{"formula": "a-GaZnO (Ga:Zn = 2:1)", "case": "O atom (bonded to 2 Ga and 1 Zn; 3.52 Å from the defect) at interstitial H (charge +1; as a hydroxyl; nearest metals Ga at 2.3 Å, Ga at 2.4 Å, Ga at 2.6 Å, Zn at 2.6 Å and Zn at 3.0 Å)", "xc": "LAK on r2SCAN geometries", "remark": "such values missed their lab check; a learned potential made the glass", "quadrupole coupling C_Q of ¹⁷O [MHz]": 5.58}
{"formula": "a-GaZnO (Ga:Zn = 1:2)", "case": "O atom (bonded to 4 Zn at 1.96 to 2.00 Å), non-defective cell, melt-quench realization 4", "xc": "r2SCAN", "remark": "such values missed their lab check; a learned potential made the glass", "quadrupole coupling C_Q of ¹⁷O [MHz]": 2.20, "field-gradient asymmetry η": 0.77}
{"formula": "amorphous InGaZnO4", "case": "O atom (bonded to 1 In, 1 Ga and 1 Zn; 3.06 Å from the defect) (the higher in coupling of 2 such) at an O vacancy holding one H (charge -1; as H on metal; the missing O was bonded to 2 In and 2 Zn; nearest metals Zn at 1.8 Å, Zn at 2.0 Å, In at 2.1 Å, In at 2.6 Å and Zn at 3.8 Å)", "xc": "HSE06 on r2SCAN geometries", "remark": "such values missed their lab check; a learned potential made the glass; it may ionize in a larger cell; metals trap two of the electrons, and in HSE06 such forms are almost never as stable as charge +1", "quadrupole coupling C_Q of ¹⁷O [MHz]": 5.35}
{"formula": "amorphous In-Ga-Zn oxide (In:Ga:Zn = 10:1:1)", "case": "O atom (of a hydroxyl; neighbours In at 2.17 Å (which has 6 O), Ga at 2.28 Å (6 O), In at 2.35 Å (5 O); H at 0.979 Å; 0.98 Å from the defect) at interstitial H (charge -1; as a hydroxyl; nearest metals In at 2.5 Å, In at 2.7 Å, In at 2.8 Å, Ga at 2.8 Å and Ga at 2.9 Å)", "xc": "HSE06 on r2SCAN geometries", "remark": "such values missed their lab check; a learned potential made the glass; it may ionize in a larger cell; metals trap two of the electrons, and in HSE06 such forms are almost never as stable as charge +1", "quadrupole coupling C_Q of ¹⁷O [MHz]": -5.39, "field-gradient asymmetry η": 0.86}
{"formula": "a-InGaO (In:Ga = 2:1)", "case": "O atom (bonded to 4 In; 3.42 Å from the defect) at interstitial H (charge -1; as a hydroxyl; nearest metals In at 2.5 Å, In at 2.7 Å, In at 2.7 Å, In at 2.7 Å and In at 2.8 Å)", "xc": "LAK on r2SCAN geometries", "remark": "such values missed their lab check; a learned potential made the glass; metals trap two of the electrons, and in HSE06 such forms are almost never as stable as charge +1; includes a lasting rearrangement of the glass", "quadrupole coupling C_Q of ¹⁷O [MHz]": 2.24}
{"formula": "a-InGaO (In:Ga = 1:1)", "case": "O atom (bonded to 1 In and 2 Ga; 2.83 Å from the defect) at an O vacancy holding two H (charge +2; as one H on metal and a hydroxyl; the missing O was bonded to 2 In and 2 Ga; nearest metals Ga at 2.0 Å, In at 2.3 Å, Ga at 2.3 Å, In at 3.0 Å and In at 3.3 Å)", "xc": "LAK on r2SCAN geometries", "remark": "such values missed their lab check; a learned potential made the glass", "quadrupole coupling C_Q of ¹⁷O [MHz]": 4.41}
{"formula": "a-GaZnO (Ga:Zn = 1:5)", "case": "O atom (bonded to 2 Ga and 1 Zn at 1.82 to 2.05 Å), non-defective cell, melt-quench realization 4", "xc": "HSE06 on r2SCAN geometries", "remark": "such values missed their lab check; a learned potential made the glass", "quadrupole coupling C_Q of ¹⁷O [MHz]": 5.48}
{"formula": "a-In–Ga–Zn–O with cation ratio In:Ga:Zn = 1:2:1", "case": "O atom (bonded to 1 In, 2 Ga and 1 Zn; 3.64 Å from the defect) at an O vacancy holding one H (charge +1; as H on metal; the missing O was bonded to 1 In and 2 Zn; nearest metals Zn at 1.9 Å, In at 1.9 Å, Zn at 1.9 Å, Ga at 3.5 Å and Ga at 3.7 Å)", "xc": "r2SCAN", "remark": "such values missed their lab check; a learned potential made the glass; includes a lasting rearrangement of the glass; the sign means little, as η is near 1", "quadrupole coupling C_Q of ¹⁷O [MHz]": -2.63, "field-gradient asymmetry η": 0.92}
{"formula": "a-InGaO (In:Ga = 1:5)", "case": "O atom (bonded to 3 Ga at 1.87 to 2.03 Å), non-defective cell, melt-quench realization 5", "xc": "HSE06 on r2SCAN geometries", "remark": "such values missed their lab check; a learned potential made the glass", "quadrupole coupling C_Q of ¹⁷O [MHz]": 5.52}
{"formula": "a-In–Ga–Zn–O with cation ratio In:Ga:Zn = 2:3:1", "case": "O atom (bonded to 1 In and 2 Ga at 1.86 to 2.23 Å), non-defective cell, melt-quench realization 6", "xc": "r2SCAN", "remark": "such values missed their lab check; a learned potential made the glass", "quadrupole coupling C_Q of ¹⁷O [MHz]": 5.19, "field-gradient asymmetry η": 0.27}
{"formula": "amorphous In-Ga-Zn oxide (In:Ga:Zn = 1:1:2)", "case": "O atom (bonded to 1 In, 1 Ga and 2 Zn; 3.47 Å from the defect) at an O vacancy (charge +2; the missing O was bonded to 1 Ga and 2 Zn; nearest metals Zn at 2.4 Å, Zn at 2.5 Å, Ga at 3.0 Å, Zn at 3.1 Å and Ga at 3.3 Å)", "xc": "r2SCAN", "remark": "such values missed their lab check; a learned potential made the glass", "quadrupole coupling C_Q of ¹⁷O [MHz]": -2.45, "field-gradient asymmetry η": 0.81}
{"formula": "a-In–Ga–Zn–O with cation ratio In:Ga:Zn = 3:2:1", "case": "O atom (bonded to 3 In and 1 Ga; 2.78 Å from the defect) at an O vacancy holding two H (charge +2; as one H on metal and a hydroxyl; the missing O was bonded to 2 In and 2 Ga; nearest metals Ga at 1.7 Å, In at 2.3 Å, In at 2.4 Å, Ga at 2.6 Å and In at 3.5 Å)", "xc": "HSE06 on r2SCAN geometries", "remark": "such values missed their lab check; a learned potential made the glass", "quadrupole coupling C_Q of ¹⁷O [MHz]": 1.47}
{"formula": "amorphous In-Ga-Zn oxide (In:Ga:Zn = 1:4:1)", "case": "O atom (bonded to 3 Ga at 1.84 to 1.95 Å), defect-free, quenched sample 5", "xc": "HSE06 on r2SCAN geometries", "remark": "such values missed their lab check; a learned potential made the glass", "quadrupole coupling C_Q of ¹⁷O [MHz]": 6.01}
{"formula": "a-In–Ga–Zn–O with cation ratio In:Ga:Zn = 1:3:6", "case": "O atom (of a hydroxyl; neighbours Ga at 1.96 Å (which has 5 O), Zn at 2.11 Å (5 O); H at 0.981 Å; 0.98 Å from the defect) at interstitial H (charge -1; as a hydroxyl; nearest metals Ga at 2.5 Å, Zn at 2.7 Å, Ga at 2.8 Å, Zn at 2.9 Å and In at 2.9 Å)", "xc": "r2SCAN", "remark": "such values missed their lab check; a learned potential made the glass; metals trap two of the electrons, and in HSE06 such forms are almost never as stable as charge +1; includes a lasting rearrangement of the glass", "quadrupole coupling C_Q of ¹⁷O [MHz]": -4.82, "field-gradient asymmetry η": 0.64}
{"formula": "a-GaZnO (Ga:Zn = 1:1)", "case": "O atom (bonded to 2 Ga and 1 Zn; 3.91 Å from the defect) at an O vacancy (charge +2; the missing O was bonded to 2 Ga and 2 Zn; nearest metals Ga at 1.9 Å, Zn at 2.2 Å, Zn at 2.3 Å, Ga at 3.3 Å and Zn at 3.6 Å)", "xc": "HSE06 on r2SCAN geometries", "remark": "such values missed their lab check; a learned potential made the glass; includes a lasting rearrangement of the glass", "quadrupole coupling C_Q of ¹⁷O [MHz]": 5.61}
{"formula": "a-In–Ga–Zn–O with cation ratio In:Ga:Zn = 3:1:1", "case": "O atom (bonded to 3 In and 1 Zn at 2.06 to 2.37 Å), non-defective cell, melt-quench realization 6", "xc": "HSE06 on r2SCAN geometries", "remark": "such values missed their lab check; a learned potential made the glass", "quadrupole coupling C_Q of ¹⁷O [MHz]": 2.78}
{"formula": "amorphous In-Zn oxide (In:Zn = 1:5)", "case": "O atom (bonded to 1 In and 3 Zn; 2.61 Å from the defect) at interstitial H (charge +1; as a hydroxyl; nearest metals Zn at 2.4 Å, Zn at 2.4 Å, Zn at 2.5 Å, Zn at 2.8 Å and Zn at 2.8 Å)", "xc": "LAK on r2SCAN geometries", "remark": "such values missed their lab check; a learned potential made the glass", "quadrupole coupling C_Q of ¹⁷O [MHz]": -2.37}
{"formula": "amorphous In-Zn oxide (In:Zn = 5:1)", "case": "O atom (bonded to 2 In and 2 Zn; 2.66 Å from the defect) at interstitial H (charge -1; as H on metal; nearest metals In at 1.9 Å, In at 2.0 Å, In at 2.9 Å, Zn at 3.1 Å and Zn at 3.4 Å)", "xc": "HSE06 on r2SCAN geometries", "remark": "such values missed their lab check; a learned potential made the glass; usually not the lowest form at this charge", "quadrupole coupling C_Q of ¹⁷O [MHz]": -1.92}
{"formula": "amorphous In-Ga-Zn oxide (In:Ga:Zn = 1:1:4)", "case": "O atom (bonded to 2 In and 2 Zn; 3.00 Å from the defect) at an O vacancy holding one H (charge +1; as H on metal; the missing O was bonded to 1 In, 1 Ga and 2 Zn; nearest metals Ga at 1.8 Å, Zn at 2.0 Å, In at 2.5 Å, Zn at 2.6 Å and Ga at 3.2 Å)", "xc": "HSE06 on r2SCAN geometries", "remark": "such values missed their lab check; a learned potential made the glass", "quadrupole coupling C_Q of ¹⁷O [MHz]": -2.43}
{"formula": "a-In–Ga–Zn–O with cation ratio In:Ga:Zn = 1:3:2", "case": "O atom (bonded to 1 In, 1 Ga and 1 Zn at 1.88 to 2.21 Å), non-defective cell, melt-quench realization 6", "xc": "r2SCAN", "remark": "such values missed their lab check; a learned potential made the glass", "quadrupole coupling C_Q of ¹⁷O [MHz]": -3.63, "field-gradient asymmetry η": 0.42}
{"formula": "amorphous Ga2O3", "case": "O atom (bonded to 3 Ga at 1.83 to 1.95 Å), non-defective cell, melt-quench realization 6", "xc": "r2SCAN", "remark": "such values missed their lab check; a learned potential made the glass", "quadrupole coupling C_Q of ¹⁷O [MHz]": 4.91, "field-gradient asymmetry η": 0.77}
{"formula": "a-In–Ga–Zn–O with cation ratio In:Ga:Zn = 2:1:3", "case": "O atom (bonded to 2 In and 2 Zn; 3.47 Å from the defect) at interstitial H (charge +1; as a hydroxyl; nearest metals Zn at 2.4 Å, Zn at 2.5 Å, Zn at 2.6 Å, Ga at 2.9 Å and Zn at 3.2 Å)", "xc": "LAK on r2SCAN geometries", "remark": "such values missed their lab check; a learned potential made the glass; includes a lasting rearrangement of the glass; the sign means little, as η is near 1", "quadrupole coupling C_Q of ¹⁷O [MHz]": -2.16}
{"formula": "a-In–Ga–Zn–O with cation ratio In:Ga:Zn = 4:2:3", "case": "O atom (bonded to 2 In and 2 Zn; 3.57 Å from the defect) at an O vacancy with one H 3.4 Å away (charge -1; as H on metal; the missing O was bonded to 1 In, 1 Ga and 2 Zn; the metals nearest to the vacant site are In at 1.4 Å, In at 2.1 Å, In at 2.1 Å, Zn at 3.0 Å and Ga at 3.4 Å)", "xc": "r2SCAN", "remark": "such values missed their lab check; a learned potential made the glass; metals trap two of the electrons, and in HSE06 such forms are almost never as stable as charge +1", "quadrupole coupling C_Q of ¹⁷O [MHz]": -3.19, "field-gradient asymmetry η": 0.66}
{"formula": "a-InGaO (In:Ga = 1:2)", "case": "O atom (bonded to 3 In; 3.54 Å from the defect) at an O vacancy (charge +2; the missing O was bonded to 1 In and 2 Ga; nearest metals Ga at 1.8 Å, In at 2.1 Å, Ga at 2.6 Å, Ga at 3.2 Å and In at 3.3 Å)", "xc": "r2SCAN", "remark": "such values missed their lab check; a learned potential made the glass; includes a lasting rearrangement of the glass", "quadrupole coupling C_Q of ¹⁷O [MHz]": 4.75, "field-gradient asymmetry η": 0.75}
{"formula": "a-In–Ga–Zn–O with cation ratio In:Ga:Zn = 2:1:1", "case": "O atom (bonded to 3 In and 1 Ga; 3.12 Å from the defect) at two interstitial H from a split H2 (charge 0; as one H on metal and a hydroxyl; the metals nearest to either H are In at 1.7 Å, Zn at 2.5 Å, Ga at 2.6 Å, In at 2.6 Å and Ga at 3.0 Å)", "xc": "HSE06 on r2SCAN geometries", "remark": "such values missed their lab check; a learned potential made the glass; the structure isn't a minimum in HSE06", "quadrupole coupling C_Q of ¹⁷O [MHz]": 3.18}
{"formula": "amorphous Ga-Zn oxide (Ga:Zn = 5:1)", "case": "O atom (bonded to 2 Ga and 1 Zn; 3.39 Å from the defect) at an O vacancy holding two H (charge 0; as two H on metals; the missing O was bonded to 3 Ga; nearest metals Ga at 1.9 Å, Ga at 2.1 Å, Ga at 2.6 Å, Ga at 3.0 Å and Ga at 3.4 Å)", "xc": "LAK on r2SCAN geometries", "remark": "such values missed their lab check; a learned potential made the glass", "quadrupole coupling C_Q of ¹⁷O [MHz]": 4.08}
{"formula": "amorphous In2O3", "case": "O atom (bonded to 3 In; 3.17 Å from the defect) at an O vacancy holding two H (charge 0; as two H on metals; the missing O was bonded to 4 In; nearest metals In at 2.1 Å, In at 2.2 Å, In at 2.4 Å, In at 2.9 Å and In at 3.9 Å)", "xc": "LAK on r2SCAN geometries", "remark": "such values missed their lab check; a learned potential made the glass", "quadrupole coupling C_Q of ¹⁷O [MHz]": 5.15}
{"formula": "amorphous In-Zn oxide (In:Zn = 1:3)", "case": "O atom (neighbours Zn at 1.94 Å (which has 4 O), Zn at 1.96 Å (4 O), Zn at 2.01 Å (4 O), Zn at 2.01 Å (3 O); 2.4 Å from the defect) at an O vacancy (charge 0; the missing O was bonded to 2 In and 1 Zn; nearest metals Zn at 1.2 Å, In at 1.9 Å, In at 2.1 Å, Zn at 3.2 Å and Zn at 3.4 Å)", "xc": "r2SCAN", "remark": "such values missed their lab check; a learned potential made the glass", "quadrupole coupling C_Q of ¹⁷O [MHz]": -1.27, "field-gradient asymmetry η": 0.81}
{"formula": "a-InZnO (In:Zn = 2:1)", "case": "O atom (bonded to 2 In and 2 Zn; 3.37 Å from the defect) at an O vacancy holding two H (charge +2; as one H on metal and a hydroxyl; the missing O was bonded to 1 In and 2 Zn; nearest metals Zn at 1.7 Å, In at 2.1 Å, Zn at 2.5 Å, In at 3.4 Å and In at 3.5 Å)", "xc": "r2SCAN", "remark": "such values missed their lab check; a learned potential made the glass", "quadrupole coupling C_Q of ¹⁷O [MHz]": 1.79, "field-gradient asymmetry η": 0.52}
{"formula": "a-In–Ga–Zn–O with cation ratio In:Ga:Zn = 2:1:2", "case": "O atom (bonded to 1 In, 1 Ga and 2 Zn; 2.72 Å from the defect) at interstitial H (charge -1; as H on metal; nearest metals Zn at 1.7 Å, Ga at 2.0 Å, Zn at 2.0 Å, Ga at 3.1 Å and Zn at 3.2 Å)", "xc": "LAK on r2SCAN geometries", "remark": "such values missed their lab check; a learned potential made the glass; usually not the lowest form at this charge", "quadrupole coupling C_Q of ¹⁷O [MHz]": -2.54}
{"formula": "a-InZnO (In:Zn = 1:2)", "case": "O atom (of a hydroxyl; neighbours Zn at 1.88 Å (which has 4 O), In at 2.13 Å (5 O); H at 1.016 Å; 1.02 Å from the defect) at interstitial H (charge +1; as a hydroxyl; nearest metals Zn at 2.3 Å, In at 2.7 Å, Zn at 2.8 Å, In at 2.9 Å and Zn at 3.0 Å)", "xc": "LAK on r2SCAN geometries", "remark": "such values missed their lab check; a learned potential made the glass; includes a lasting rearrangement of the glass; the sign means little, as η is near 1", "quadrupole coupling C_Q of ¹⁷O [MHz]": -4.38, "field-gradient asymmetry η": 0.82}